Computed values

When the complex formed by Si substituting for Al and Y substituting for Al (SiAl–YAl) in corundum (Al₂O₃) (charge -1, atom: Y with 6 O at 2.15 to 2.22 Å and 1 Si at 2.61 Å, part of the defect) is calculated with r2SCAN ΔSCF (remark: such values missed their lab check, which had only other elements), the core-level Y 3d binding-energy shift (relative to Y on Al's site at charge 0) is -2.30 eV, the initial-state part of the Y 3d shift (relative to Y on Al's site at charge 0) is -1.98 eV and the final-state (screening) part of the Y 3d shift (relative to Y on Al's site at charge 0) is -0.32 eV.